Compound, Symmetry, System, Theory, Remark, Ionization potential [eV]
ScGaAl2O6 (10-10) surface, "P-3m1, trigonal", film 10.9 angstroms in thickness, vdW-DF2, -, 6.30
H3CdSI3, "P1, triclinic", "sheet, N = 2 layers", rVV10, doubtful, 5.33
CdHg2Zn2Te5, I-4m2, "(100) surface, 8.9 Å film", HISS, -, 5.71
BeTlCl3 (001) surface, "C2/m, monoclinic", film 10.5 angstroms in thickness, HSEsol, -, 7.76
Cd3ZnS2Se2 (010) surface, "Amm2, orthorhombic", film 5.3 angstroms in thickness, DFT (LDA), -, 5.08
PbSnTe2, "Amm2, orthorhombic", "sheet, 1L", rSCAN, doubtful, 4.20
Ni2SeS3, -, "tellurium substitutional on selenium in a sheet, 1/6 substitution", DFT-r2SCAN, doubtful, 5.52
BiSb2GaSe6, -, sheet, DFT-HSE06, doubtful, 5.67
TlCl (001) surface, "Fm-3m, cubic", film 12.7 angstroms in thickness, DFT-PBEsol, -, 5.41
SnGe2 (100) surface, "I-4m2, tetragonal", H-capped slab of thickness 6.3 Å, DFT-r2SCAN, -, 4.65
Rb2LiRhH6 (11-20) surface, "P-3m1, trigonal", film 8.9 angstroms in thickness, DFT-r2SCAN, -, 4.48
WSTe, -, "neutral sulfur vacancy in a sheet, cell size N_atoms = 36", vdW-DF-cx, -, 4.98
Rb2LiCoCl6 (11-20) surface, "P-3m1, trigonal", film 13.7 angstroms in thickness, DFT-HSE06, -, 7.46
CsCNSe (100) surface, "Pnma, orthorhombic", film 4.0 angstroms in thickness, DFT-r2SCAN, -, 5.88
LaOAt, P4/nmm, "sheet, 1 layer", HSE06+D3, -, 6.56
SrAgBiSe3 (010) surface, "P21/m, monoclinic", film 10.4 angstroms in thickness, HISS+SOC, -, 6.02
Ba2TeH2 (101) surface, "I4/mmm, tetragonal", film 12.4 angstroms in thickness, HISS+SOC, -, 3.01
MgIn2Po4 (101) surface, "I-42m, tetragonal", film 11.4 angstroms in thickness, HISS, -, 5.55
LaSeO3F (001) surface, "P21/m, monoclinic", film 20.1 angstroms in thickness, HISS, -, 6.52
antifluorite Mg2Ge (110) surface, "Fm-3m, cubic", film 13.5 angstroms in thickness, DFT (LDA), -, 4.02
Hg5S2Te3 (100) surface, "I-4m2, tetragonal", film 4.4 angstroms in thickness, rMS-RPBEl, "doubtful: the cells may differ in a second way, such as a distortion that only some of them made, so their differences needn't come from the stated change", 4.93
SrCaMgAsSb, Cmc21, "(100) surface, 9.0 Å film", DFT-PBEsol, -, 3.72
HfSn2S2Se4, "C2/m, monoclinic", "sheet, N = 2 layers", HSE06+D3, -, 6.42
Ca2CdAsBi, Cmc21, "(010) surface, 8.1 Å film", N12, -, 2.48
SiAsS, -, sheet, DFT-HSE06, -, 6.06
AgNbSe3 (100) surface, "Cmcm, orthorhombic", film 3.5 angstroms in thickness, DFT-HSE06, -, 6.33
As2Se3, C2/m, "sheet, 1 layer", r2SCAN+rVV10, -, 5.22
Rb2UO4 (100) surface, "I4/mmm, tetragonal", film 10.8 angstroms in thickness, optB86b-vdW, -, 3.43
Mg2SnSiP4 (100) surface, "I-4, tetragonal", film 5.8 angstroms in thickness, r2SCAN+rVV10, -, 5.03
In2GaAl2As5 (010) surface, "Imm2, orthorhombic", film 6.2 angstroms in thickness, DFT-HSE06, -, 5.40
PdN2O6, "P21/c, monoclinic", "sheet, N = 2 layers", optB88-vdW, -, 7.14
RuFeP4 (110) surface, "P2/m, monoclinic", film 9.7 angstroms in thickness, HISS, -, 5.23